Calculated properties

[r2SCAN+rVV10] Ge4Se3S (P-1), Er on Ge's site, an ordered alloy, on the 2i site with 1 S + 2 Se neighbours at a mean 2.53 Å: closest erbium–sulfur distance, charge state +1 = 2.72 Å, distance of the Er atom from the lattice site, charge +1 = 0.48 Å